{"formula": "AlB2-type MoB2", "case": "S substitutional on B (S_B), 1 in 16", "xc": "r²SCAN", "density of states within about 0.4 eV of the Fermi level [states/eV per atom]": 0.275}
{"formula": "monoclinic ordered Hf0.25Zr0.5Ti0.25O2", "sg": "P2, monoclinic", "case": "F substitutional on O (F_O) (site 2 of 4), 1 in 32", "xc": "r²SCAN", "lattice constant a [Å]": 5.600, "lattice constant b [Å]": 5.603, "lattice constant c [Å]": 5.912, "mean distance from the doped site to its 3 nearest neighbours [Å]": 2.238, "change in volume per atom [%]": 0.763}